DFT results

Formula	Space group	Theory	Result
Sc2Co3Sn	No. 194	DFT (r2SCAN)	absorption of a small sphere in water (400 to 700 nm) 16 μm²/μm³; absorption of a small sphere in water (700 to 1350 nm) 4.2 μm²/μm³
MgIrSn	Pnma	DFT (r2SCAN)	energy of formation -0.41 eV/atom
Cs2Tl3AgF12	No. 166	DFT (r2SCAN)	mean electron mass 0.65 m_e
PbGdAgS3	C2/m	DFT (r2SCAN)	volume 23.5 Å³/atom
La3PTe2	No. 164	r2SCAN+rVV10	plasma frequency 3.54 eV; rms Fermi velocity 5.72 ×10⁵ m/s; resistivity times mean free path 23.7 ×10⁻¹⁶ Ω m²; lowest plasma frequency 3.43 eV; highest plasma frequency 3.74 eV; resistivity times mean free path along best axis 22.1 ×10⁻¹⁶ Ω m²
CsZnBe3F9	No. 188	DFT (r2SCAN)	distance to the next valence band 0.00 eV
Ba8In2P	No. 12	DFT (r2SCAN)	volume 53.7 Å³/atom
Ba2ZnGa7	No. 115	DFT (r2SCAN)	electrons per atom (filled shells, Ba 5p) 5.9; band centre from the Fermi level (filled shells, Ba 5p) -13.50 eV; electrons per atom (filled shells, Zn 3d) 10; band centre from the Fermi level (filled shells, Zn 3d) -7.35 eV; electrons per atom (filled shells, Ga 4s) 1.2; band centre from the Fermi level (filled shells, Ga 4s) -6.30 eV
GaTi4Se4S4	No. 216	hybrid DFT (HSE06)	calculated least direct gap 1.20 eV
Ca4Tl3Sn	No. 123	DFT (r2SCAN)	absorption of a small sphere in water (400 to 700 nm) 33 μm²/μm³; absorption of a small sphere in water (700 to 1350 nm) 3.4 μm²/μm³
Ba3Mg3Al8	Immm	DFT (r2SCAN)	volume 25.4 Å³/atom
SrInSnH	No. 156	r2SCAN+rVV10	electron mass (in the ab plane) 0.17 m_e; electron mass (along c) 0.88 m_e
C22H22N4NiO4	P-1	r2SCAN+rVV10	nearest neighbours (H–C) 1.08 Å; nearest neighbours (N–C) 1.16 Å; nearest neighbours (C–O) 1.27 Å; nearest neighbours (C–C) 1.38 Å; nearest neighbours (Ni–O) 2.01 Å
ScNbPt2Sn2	No. 31	DFT (r2SCAN)	elastic constant (C11) 237 GPa; elastic constant (C12) 88.2 GPa; elastic constant (C13) 107 GPa; elastic constant (C22) 234 GPa; elastic constant (C23) 106 GPa; elastic constant (C33) 218 GPa
La2Mg12Ga7	No. 147	DFT (r2SCAN)	resistivity times mean free path along worst axis 34.8 ×10⁻¹⁶ Ω m²
Sr2NiPt3Si4	No. 115	DFT (r2SCAN)	states at the Fermi level per eV per atom of its element (Sr 4d) 0.44; states at the Fermi level per eV per atom of its element (Ni 3d) 0.68; states at the Fermi level per eV per atom of its element (Pt 5d) 0.26; states at the Fermi level per eV per atom of its element (Si 3p) 0.42